DFT results

[LDA] NbPt (Pm-3m) (remark: doubtful: it includes the strain energy of another functional's geometry): energy relative to the Pmma structure = 405.1 meV/atom
[LAK] Pd₂YZn (R-3m) (remark: doubtful: it includes the strain energy of another functional's geometry): energy relative to the Pmma structure = -73.67 meV/atom
[RPA@r2SCAN] MoPd (Pm-3m): energy relative to the Pmma structure = 488.3 meV/atom
[RPA@r2SCAN] CuMo (Pm-3m): energy relative to the Pmma structure = 258.7 meV/atom
[MACE-MPA-0 (machine-learned potential)] CoNb (Pnma): energy relative to the Pmma structure = 16.94 meV/atom
[MACE-MPA-0 (machine-learned potential)] In₅Ni (P4/mmm): energy relative to the Pmma structure = 40.39 meV/atom
[r2SCAN+rVV10] GeSe (F-43m): energy relative to the Pmma structure = 351.9 meV/atom
[PET-MAD-S 1.6 (machine-learned potential)] cabriite (CuPd₂Sn): energy relative to the Pmma structure = 0.910 meV/atom
[WC] B2 TiPt (Pm-3m) (remark: doubtful: it includes the strain energy of another functional's geometry): energy relative to the Pmma structure = 157.8 meV/atom